First-principles data

Calculations on the gas-phase ligand-exchange TS for B(CH$_3$)$_3$ + Zn(C$_2$H$_5$)$_2$ → B(CH$_2$CH$_3$)(CH$_3$)$_2$ + Zn(C$_2$H$_5$)(CH$_3$) (reaction step 2 of 2 on the singlet potential energy surface) with ωB97X-D3(BJ) yield a B-C distance (bond that the reaction breaks) of 2.16 Å, a B-C Mayer bond order (bond that the reaction breaks) of 0.36, a Zn-C distance (bond that the reaction breaks) of 2.51 Å, a Zn-C Mayer bond order (bond that the reaction breaks) of 0.09, a B-C distance (bond that the reaction forms) of 1.63 Å and a B-C Mayer bond order (bond that the reaction forms) of 1.03.
Calculations on the gas-phase reaction cyclo[CH2CH2CH2CH2CH2CH2CHCH] → cyclo[CH2CH2CH2CHCHCH2CHCH] + H2 with RPBE//PBE0-D3(BJ) (remark: not checked against measurements) yield a reaction enthalpy at 298 K of 88.7 kJ/mol.
With B3LYP-D4/C-PCM with no outer waters, we obtain for [Si(C$_6$H$_5$O$_7$)(OH)$_3$]2- in aqueous media (trigonal bipyramidal, singlet, ligand bound by 1 alcohol O and 1 carboxyl O, protonated at carboxyl O; ligand, in any protonation state: citrate) a highest harmonic wavenumber of 3831 cm-1.
Calculations on an O atom (bonded to 2 Ga and 2 Zn; to 2 Ga and 1 Zn without the defect; 3.24 Å from the defect) at an O vacancy (charge +2; the missing O was bonded to 1 Ga and 2 Zn; nearest metals Zn at 2.3 Å, Zn at 3.0 Å, Ga at 3.4 Å, Zn at 3.5 Å and Ga at 3.6 Å) in InGaZnO$_4$ with an amorphous structure with LAK on r2SCAN geometries (remark: such values missed their lab check; a learned potential made the glass; includes a lasting rearrangement of the glass) yield a quadrupole coupling C_Q of ¹⁷O of 2.21 MHz.
Calculations on Ni substituting for W at the Σ9 (114)[1-10] symmetric tilt grain boundary in bcc W (1 Ni/(0.21 nm² GB), tension ⊥ GB, T = 0 K, fixed lateral cell, 34-site bicrystal, min. width 4.5 Å, GB–GB distance 13 Å, ε vs. clean bicrystal length, tension > 0) with RPBE yield a normal stress (at 12% strain) of 20.2 GPa and a normal stress (at 15% strain) of 20.6 GPa.
With PBEsol on rescaled r2SCAN geometries, we obtain for a suspended (0001)-oriented film, 0.21 nm in thickness, of ruthenium (P6$_3$/mmc) (thickness of 1 atomic plane) a density of states at the Fermi level of 1.93 states/(eV atom).
With ωB97X-D3(BJ), we obtain for the transition state of the gas-phase reaction Ti(N(CH3)2)4 + Si(OH)(NH2)3 → Ti(OSi(NH2)3)(N(CH3)2)3 + HN(CH3)2 (singlet path; second reactant: a molecular model of a silanol on nitride; surface modeled: silicon nitride) a magnitude of the imaginary frequency of 234 cm-1 and a total Hirshfeld charge on the first reactant's atoms of -0.01 e.
Calculations on the reaction of H$_3$O⁺(aq) with the low-k SiOCH model cluster Si(CH$_3$)$_3$-OSiH$_3$ that hydrolyzes the Si–O bond (with 3 extra water molecules treated explicitly, 1 mol L⁻¹ etchant, direct pathway involving no adduct) with LC-ωPBE-D3(BJ)/SMD//B3LYP-D4 (remark: this method missed its lab check; probably too high, as the hydronium must stay beside the bond) yield a Gibbs energy of the reactant complex relative to the separated reactants (25 °C) of 37.9 kJ/mol, a Gibbs energy of the transition state relative to the separated reactants (Si-O forms, Si-O breaks and 2 H transfers, 25 °C) of 96.4 kJ/mol and a Gibbs energy of the product complex relative to the separated reactants (25 °C) of 49.6 kJ/mol.
Calculations on gaseous SiH2Br (name: bromosilyl radical) with ωB97X-D3(BJ) yield a Hirshfeld charge on the Si atom of 0.23 e, a Hirshfeld charge on each H atom of -0.06 e, a Hirshfeld charge on the Br atom of -0.11 e, a Hirshfeld spin population on the Si atom of 0.77, a Hirshfeld spin population on each H atom of 0.06 and a Hirshfeld spin population on the Br atom of 0.12.
With r2SCAN+rVV10//rev-vdW-DF2, we obtain for splitting of chemisorbed CH$_2$CHC into adsorbed CHCHC and a hydrogen adatom on Si-terminated C54-type TiSi$_2$(111) (remark: the same calculation in rev-vdW-DF2 missed its lab check) an activation barrier from the adsorbed reactant of 0.94 eV.
With r2SCAN, we obtain for off-center Cl on Ca's site in CaSi (Cmcm) a relaxation volume (192-site supercell) of 10.4 Å³, a distance from the defect atom to the nearest Ca atom of 2.74 Å, a displacement of the Cl defect atom from the center of its site of 1.36 Å and a Bader charge of the Cl defect atom of -0.84 e.
With r2SCAN+rVV10, we obtain for partially I-substituted Si(111):H (one H per top Si atom, 7.8 H nm⁻² exchanged for I) (surface unit cell of 1.15 nm²) (remark: this method missed its lab check on level shifts) a highest occupied level of the slab (relative to vacuum) of -4.70 eV and a lowest unoccupied level of the slab (relative to vacuum) of -3.99 eV.